Computed values

compound, system, method, remark, lattice thermal conductivity at 300 K (with only the defect's mass change) [W/(m K)]
4H-SiC, "Si-site Mo, 4H polytype, quasi-cubic silicon site, q = +1, 1 unpaired spin, without phonon-carrier scattering, defect density 1e20 cm⁻³, orientation-averaged", PBEsol (partly with r2SCAN force constants) + T-matrix and Boltzmann transport, "the same calculation in r2SCAN missed its lab check on dopants that give free carriers; leaves out scattering by the defect's spin or reorientation; rough, as its electronic state depends on the k-points; the force constants are rough; sensitive to a small gap between the defect's levels", 183